DFT results

- α-cristobalite SiO2(101) with 4.9 single Si-OH groups per nm², reaction O-H* + SiMe3(NHSiMe3) → O-SiMe3* + SiMe3(NH2) (first ligand exchange), 1.63 nm² slab cell: r2SCAN+rVV10 transition-state interatomic distance of the H–N bond made in the reaction 1.03 Å, transition-state interatomic distance of the Si–O bond made in the reaction 2.21 Å, TS bond length of the O–H bond that is cleaved 1.97 Å, TS bond length of the Si–N bond that is cleaved 1.90 Å, lower bound on the imaginary frequency of the transition state 107 cm-1
- S + As system (two neutral atoms in free space), lowest potential curve found, separated-atom asymptote set to zero: scalar-relativistic ωB97M-V (remark: not checked against measurements) interaction energy ΔE_int at 0.2 Å 9924.6 eV, interaction energy ΔE_int at 0.25 Å 6142.4 eV, interaction energy ΔE_int at 0.3 Å 3970.1 eV, interaction energy ΔE_int at 0.35 Å 2693.2 eV, interaction energy ΔE_int at 0.4 Å 1910.9 eV, interaction energy ΔE_int at 0.45 Å 1407.3 eV
- an O vacancy near the interface of HfO2 on Si(001), 0.3 Å into the amorphous HfO2 from interface 1, the upper (001) face of Si against HfO2, at a site bonded to 1 Hf + 2 Si: HSE06 (remark: one site in one model; one charge is only metastable; the defect moves or rebonds away from this site; a nearby site is lower; this method missed its lab check) (+1/0) charge transition level above the Si VBM -0.54 eV, distance of the (+1/0) trap level below EC of Si 1.66 eV, (+1/0) charge transition level above the VBM of amorphous HfO2 1.65 eV, depth of the (+1/0) defect level below the conduction band edge of amorphous HfO2 3.91 eV
- cubic Al (Fm-3m, No. 225), Br_{Al} defect: r2SCAN + defect scattering theory specific residual resistivity (dilute limit) 4.87 μΩ cm per at.%
- pristine Ru(0001), reaction Ru(EtCp)2 → C14H17Ru* + H* (by C-H scission; Ru(EtCp)2 = bis(ethylcyclopentadienyl)ruthenium) at a full inhibitor layer of CF3COOH (bound by CF3COOH → C2O2F3* + ½ H2; 6.3 per nm²), less one molecule per cell,, lateral cell area: 1.57 nm²: r2SCAN+rVV10 (remark: the inhibitors move aside, over an unknown barrier) atoms-in-molecules (AIM) charge of the reacting C atom at the transition state -0.17 e, atoms-in-molecules (AIM) charge of the reacting H atom at the transition state -0.10 e
- bare silicon (001) wafer surface, 2×1 reconstructed, reaction AsH2C(CH3)3(g) → AsHC(CH3)3* + H* (dissociative adsorption) at neighbouring atoms of two dimers in one row (bare Ge and bare Ge), 2.36 nm² slab cell: rev-vdW-DF2//r2SCAN+rVV10 (remark: r2SCAN+rVV10 missed its lab check on barriers; the path was followed in a higher electronic state) surface reaction barrier from the adsorbed reactant, E_act 0.62 eV, ETS − E(separated reactants) -0.52 eV, reverse barrier height Eb,rev 0.85 eV
- hydroxylated monoclinic HfO2(-111), with 2.3 terminal OH and 2.3 bridging OH per nm², surface Hf atom (bonded to 6 O, and to O of the adsorbate; 1.6 Å below the adsorbate-free surface's top heavy atom) beside intact adsorbed SiMe3(OMe), coverage 0.76 per nm²: HSE06 ΔSCF on r2SCAN+rVV10 geometries (remark: its lab check passed, but had no case like this; at best metastable, as a reacted form is lower; less sure for a transition metal in a compound) Hf 4f7/2 BE shift from the substrate signal 0.31 eV
- wurtzite AlN with Mg on 12.5% of the cation sites and Zr on 12.5% of the cation sites, with the dopants filling whole columns along c, stress-free, Al36Mg6Zr6N48 cell, single domain: LDA (remark: the same calculation in r2SCAN+rVV10 missed its lab check) piezoelectric strain constant d33 11.9 pm/V, piezoelectric strain constant d31 -4.6 pm/V, piezoelectric strain constant d15 -3.2 pm/V, d33,f with in-plane substrate clamping, along c 7.84 pm/V